According to r2SCAN, In2O3 (Ia-3) with Mo on 1.56% of the In sites (4.8×10²⁰ cm⁻³) (periodic array of neutral dopants, site beside 6 O, at the undoped r2SCAN lattice, site symmetry -3) (remark: not checked against measurements; another form is close in energy, and other methods may prefer it; dopant states pin the Fermi level, so the carrier count is an estimate) has a shift of the Fermi level relative to the conduction band edge due to spin-orbit coupling (rigid-band undoped host, same electron count) of -0.001 eV.
At the HSE06 level, Bi on Si's site next to interstitial N in diamond cubic Si (space group Fd-3m) (charge +1, spin 1/2, about Cs symmetry, nucleus: Bi with 4 Si at 2.64 to 2.77 Å, part of the defect, 3.38 Å from the atom with the most spin) (remark: sensitive to the k-mesh) shows a Voronoi spin population of the atom of 0.065 electrons, a net s-electron spin within the atom's projector augmented-wave sphere of 0.030 electrons, an atomic p spin population ρ_p (PAW sphere) of 0.006 electrons and an integrated d spin density inside the atomic PAW sphere of 0.009 electrons.
According to r2SCAN, Hf on Y's site next to Si on Y's site in cubic Y2O3 (space group Ia-3) (charge 0, on the Y site with 6 O at 2.25 to 2.33 Å) has a Bader charge of one O atom 4.7 Å from the defect center of -1.46 e, a Bader charge of one Y atom 4.8 Å from the defect center of 2.17 e and a Bader charge of one O atom 4.9 Å from the defect center of -1.45 e.
According to RPBE//r2SCAN+rVV10, the reaction Br(g) → Br(surface) on clean Ru(10-10) surface after uptake of 4.4 Br atoms/nm² (0.92 nm² cell) (remark: r2SCAN+rVV10 missed its lab check; r2SCAN+rVV10's magnetism here may be an artefact) has an avg. reaction energy, zero to current coverage of -3.18 eV.
According to transition-state theory on ωB97M(2)//PBE0-D3(BJ) with Lindemann falloff, the gas-phase reaction Sc(Me-amd)3 → Sc(CH3NC(CH2)NCH3)(Me-amd) + HMe-amd (HMe-amd: N,N'-dimethylacetamidine, Me-amd: N,N'-dimethylacetamidinate) (remark: the same calculation in ωB97M-V missed its lab check on main-group rates; the saddle lies below the separated products) has a log10 of the upper limit to the rate constant in s⁻¹ at 300 °C in 100 Pa of N2 of -6.8.
At the rev-vdW-DF2 level, the band of the antisymmetric Hf-O stretch of OH bonded to Hf (one mode per cell) at the reacting site before the step Hf-O-H* + Hf(NMe2)4 → Hf-O-Hf(NMe2)3* + HNMe2 (earlier: HfCl4 binds at O-H and loses Cl as HCl, then H2O replaces the grafted group's Cl with OH, releasing HCl (three times)) on α-cristobalite SiO2(101) slab bearing 4.9 single silanols (≡Si-OH) per square nanometer of surface (1.6 nm² cell) (remark: such values missed their lab check in r2SCAN+rVV10; less sure, as it couples to atoms that were held) shows a harmonic vibrational wavenumber ν̃ of 534 cm⁻¹.
According to r2SCAN on r2SCAN+rVV10 geometries, intact adsorbed Sn(NMe2)4 on hydroxylated monoclinic HfO2(-111) surface (2.3 terminal OH/nm², 2.3 bridging OH/nm²) (coverage 0.76 per nm²) (remark: at best metastable, as a reacted form is lower) has a change in vacuum level on adsorption (after minus before) of -0.35 eV.
According to r2SCAN, Si-substituted GaSb (F-43m, Ga-site dopant fraction 6.25%, dopant concentration 1.1×10²¹ cm⁻³) (periodic array of neutral dopants, at the undoped r2SCAN+rVV10 lattice, no spin-orbit coupling) (remark: not checked against measurements) has a number of free electrons per dopant atom of 1.